Calculated properties

| compound | space group | system | theory | remark | result | measured |
|---|---|---|---|---|---|---|
| MnFePd₃Co₃ | P2/m | - | PBEsol | - | mean distance from the Co site to its 12 nearest neighbours 2.601 Å | - |
| TiMoSTe₃ | P3m1 | - | LDA | - | energy of formation -0.62 eV/atom | - |
| α-quartz germanium(IV) oxide | P3₂21 | -1.5% axial strain in the [11̄00] direction | HSE06@PBE | - | calculated band gap 5.28 eV | unstrained GeO2 (hexagonal, quartz type, P3121): band gap = 6.6 eV |
| PtNiCu₄Ga₄ | P4mm | - | r²SCAN | doubtful: it includes the strain energy of another functional's geometry | energy of formation -0.12 eV/atom | - |
| AlAg | R3̄m | - | LDA | - | density of states within about 0.2 eV of the Fermi level 0.330 states/eV per atom | - |
| MnGa4 | Im-3m | - | LDA | - | volume 16.2 Å³/atom | - |
| TaAg₃ | Pm3̄m | - | PET-MAD-S 1.6 (machine-learned potential) | - | elastic constant C11 120.6 GPa; elastic constant C12 126.8 GPa; elastic constant C44 47.55 GPa | - |
| In₂B₂SbAs₂P | Pmm2 | - | PBE | - | density of states within about 0.2 eV of the Fermi level 0.112 states/eV per atom | - |